Calculated properties

[r2SCAN meta-GGA] 4H-silicon carbide, F(C)-Be(Si) pair, charge-state-specific ground-state geometry (remark: not checked against measurements): relaxation volume in charge state -1 with the Fermi level at the valence band maximum = 2.4 Å3, Ω_rel for q = -1 with EF at the conduction-band minimum = 2.0 Å3, dΔE_f/dε for (001) in-plane biaxial strain (positive in tension), q = -1, εF = 0 at the VBM = 56 meV/%, strain sensitivity of the defect formation energy under [100] uniaxial tensile stress, signed minimum over orientations (q = -1, Fermi level at VBM) = -39 meV/%, max. dE_f/dε over orientations (uniaxial stress ∥ [100], tensile ε > 0, q = -1, EF = E_VBM) = 146 meV/%
[DD-r2SCAN] alpha-Al2O3 [R-3c], interstitial Ir, in its lowest form at each charge (remark: the same atoms are lower as another defect; not checked against measurements): relaxation volume in charge state +3 with the Fermi level at the valence band maximum = 19.3 Å3, Ω_rel for q = +3 with EF at the conduction-band minimum = 43.4 Å3, dΔE_f/dε for (001) in-plane biaxial strain (positive in tension), q = +3, εF = 0 at the VBM = -24 meV/%, slope of defect formation energy vs. tensile strain, uniaxial stress along [100], charge +3, Fermi level at the valence band edge = -9 meV/%
[r2SCAN meta-GGA] o-hafnium oxide [Pca2_1], Y(Hf)-Si(Hf) pair, charge-state-specific ground-state geometry (remark: not checked against measurements): relaxation volume in charge state -1 with the Fermi level at the valence band maximum = 9.7 Å3, Ω_rel for q = -1 with EF at the conduction-band minimum = 7.9 Å3, dΔE_f/dε for (001) in-plane biaxial strain (positive in tension), q = -1, εF = 0 at the VBM = -237 meV/%, slope of defect formation energy vs. tensile strain, uniaxial stress along [100], charge -1, Fermi level at the valence band edge = -94 meV/%